First-principles data

vdW-DF2 gives orthorhombic Ni$_{3}$Sb a D(E) averaged from about 0.2 eV below to about 0.2 eV above E$_{F}$ of 0.780 states/eV per atom.
GGA-PBEsol predicts that the (11-20) surface of Ti (P6/mmm) (11.4 Å film) has a D(E) averaged from about 0.2 eV below to about 0.2 eV above E$_{F}$ of 1.506 states/eV per atom.
RPBE gives AgAl$_{3}$ (Pm$\bar{3}$m) a D(E) averaged from about 0.2 eV below to about 0.2 eV above E$_{F}$ of 0.345 states/eV per atom and a mean carrier speed at the Fermi energy of 13.07 10⁵ m/s.
GGA-PBE predicts that the (100) surface of LuOs2Si2 (I4/mmm) (4.1 Å film) has a D(E) averaged from about 0.2 eV below to about 0.2 eV above E$_{F}$ of 0.981 states/eV per atom.
r²SCAN gives the (101) surface of Cu2TlS2 (I4/mmm) (10.7 Å film) a D(E) averaged from about 0.2 eV below to about 0.2 eV above E$_{F}$ of 0.503 states/eV per atom.
GGA-PBEsol gives the Al$_{6}$Co(100) surface (C2/m) (12.9 Å thick film) a D(E) averaged from about 0.2 eV below to about 0.2 eV above E$_{F}$ of 0.391 states/eV per atom.
GGA-PBE predicts that the B2 AgSc(110) surface (14.4 Å thick film) has a D(E) averaged from about 0.2 eV below to about 0.2 eV above E$_{F}$ of 1.019 states/eV per atom.
GGA-PBEsol predicts that the N$_{3}$Nb$_{2}$Ta(11$\bar{2}$0) surface (P$\bar{6}$m2) (4.4 Å thick film) has a D(E) averaged from about 0.2 eV below to about 0.2 eV above E$_{F}$ of 0.860 states/eV per atom.
GGA-PBEsol predicts that ZnPt (P213) has a D(E) averaged from about 0.2 eV below to about 0.2 eV above E$_{F}$ of 0.400 states/eV per atom.
r²SCAN predicts that the B$_{2}$CoFe$_{2}$Ni(110) surface (Fmm2) (5.3 Å thick film) has a D(E) averaged from about 0.2 eV below to about 0.2 eV above E$_{F}$ of 0.535 states/eV per atom, a spin polarization around the Fermi energy of -48.03 % and a max. atomic spin moment m$_{s}$ of 2.845 μB.
GGA-PBEsol predicts that the NiRuSi$_{4}$(101) surface (P4/mmm) (12.7 Å thick film) has a D(E) averaged from about 0.2 eV below to about 0.2 eV above E$_{F}$ of 0.312 states/eV per atom.
rev-vdW-DF2 gives CuFeI4 (P2/m) a D(E) averaged from about 0.2 eV below to about 0.2 eV above E$_{F}$ of 1.024 states/eV per atom, a spin polarization around the Fermi energy of -29.57 % and a max. atomic spin moment m$_{s}$ of 3.413 μB.
WC predicts that the CoGeNiSi(100) surface (P2$_{1}$) (13.7 Å thick film) has a D(E) averaged from about 0.2 eV below to about 0.2 eV above E$_{F}$ of 0.549 states/eV per atom.
r²SCAN predicts that Hg$_{2}$STe (R3m) has a D(E) averaged from about 0.2 eV below to about 0.2 eV above E$_{F}$ of 0.063 states/eV per atom.
LDA gives CoNiSi$_{2}$ (Pmn2$_{1}$) a D(E) averaged from about 0.2 eV below to about 0.2 eV above E$_{F}$ of 0.305 states/eV per atom.
revPBE gives a thin film exposing the (10$\bar{1}$0) face of Ru (~7 Å thick, outermost Ru replaced by Pt) (remark: doubtful) a D(E) averaged from about 0.2 eV below to about 0.2 eV above E$_{F}$ of 1.195 states/eV per atom.
GGA-PBE predicts that NZr (P6$_{3}$/mmc) has a D(E) averaged from about 0.2 eV below to about 0.2 eV above E$_{F}$ of 0.362 states/eV per atom and a mean carrier speed at the Fermi energy of 4.659 10⁵ m/s.
GGA-PBE gives the Fe$_{6}$Mn(100) surface (C2/m) (4.4 Å thick film) a D(E) averaged from about 0.2 eV below to about 0.2 eV above E$_{F}$ of 1.302 states/eV per atom, a spin polarization around the Fermi energy of -20.70 % and a max. atomic spin moment m$_{s}$ of 2.690 μB.
PBE+D3(BJ) predicts that the (111) surface of Ag (Fm-3m) (9.4 Å film) has a D(E) averaged from about 0.2 eV below to about 0.2 eV above E$_{F}$ of 0.297 states/eV per atom.
vdW-DF-cx predicts that the (110) surface of ScAg2 (I4/mmm) (12.6 Å film) has a D(E) averaged from about 0.2 eV below to about 0.2 eV above E$_{F}$ of 0.665 states/eV per atom.
r²SCAN gives the Nb$_{3}$S$_{8}$Ta(100) surface (Cmmm) (8.5 Å thick film) a D(E) averaged from about 0.2 eV below to about 0.2 eV above E$_{F}$ of 0.716 states/eV per atom.
GGA-PBEsol predicts that the Fe$_{3}$Mn(11$\bar{2}$0) surface (P$\bar{6}$m2) (4.9 Å thick film) (remark: doubtful) has a D(E) averaged from about 0.2 eV below to about 0.2 eV above E$_{F}$ of 1.887 states/eV per atom.
GGA-PBEsol predicts that LiC6 (P6/mmm) has a D(E) averaged from about 0.2 eV below to about 0.2 eV above E$_{F}$ of 0.156 states/eV per atom.
r²SCAN gives the SSe(001) surface (P4/mmm) (11.0 Å thick film) a D(E) averaged from about 0.2 eV below to about 0.2 eV above E$_{F}$ of 0.414 states/eV per atom.
RPBE gives the Ge$_{2}$NiZr(100) surface (Pmn2$_{1}$) (3.9 Å thick film) a D(E) averaged from about 0.2 eV below to about 0.2 eV above E$_{F}$ of 0.592 states/eV per atom.
GGA-PBEsol gives the NiTi(010) surface (P2$_{1}$/m) (7.9 Å thick film) a D(E) averaged from about 0.2 eV below to about 0.2 eV above E$_{F}$ of 1.111 states/eV per atom.
GGA-PBEsol predicts that the AgPt$_{2}$Zn(110) surface (P4/mmm) (8.1 Å thick film) has a D(E) averaged from about 0.2 eV below to about 0.2 eV above E$_{F}$ of 0.478 states/eV per atom.
GGA-PBE predicts that the CNNbTa(11$\bar{2}$0) surface (R3m) (7.9 Å thick film) has a D(E) averaged from about 0.2 eV below to about 0.2 eV above E$_{F}$ of 0.404 states/eV per atom.
WC gives the MoSi$_{4}$W(010) surface (Cmmm) (15.8 Å thick film) a D(E) averaged from about 0.2 eV below to about 0.2 eV above E$_{F}$ of 0.329 states/eV per atom.
BLYP predicts that the AuSi$_{3}$Sr(100) surface (I4mm) (6.6 Å thick film) has a D(E) averaged from about 0.2 eV below to about 0.2 eV above E$_{F}$ of 0.479 states/eV per atom.
GGA-PBEsol gives the CHf$_{2}$N$_{2}$Zr(10$\bar{1}$0) surface (P$\bar{3}$m1) (11.2 Å thick film) a D(E) averaged from about 0.2 eV below to about 0.2 eV above E$_{F}$ of 0.283 states/eV per atom.
GGA-PBE predicts that the HfN$_{2}$Zr(10$\bar{1}$0) surface (R$\bar{3}$m) (5.5 Å thick film) has a D(E) averaged from about 0.2 eV below to about 0.2 eV above E$_{F}$ of 0.419 states/eV per atom.